Computed values

At the BLYP level, LaY₂Lu₃N₆ (C2/m) (remark: doubtful: it includes the strain energy of another functional's geometry) shows an energy of mixing from LaY5N6 and LaLu5N6 in the C2/m structure of 4.508 meV/atom. According to N12, Na3AsS4 (Pmn21) has a median energy of the optical transitions of 6.490 eV. According to WC, a (110)-oriented surface of LaNiAu₂ (Cmcm) (11.5 Å film) (remark: doubtful: it includes the strain energy of another functional's geometry) has a surface energy of 1.30 J/m2. At the r2SCAN+rVV10 level, Tl2SnF2Br4 (C2/m) shows a mean electron mass of 0.61 m_e.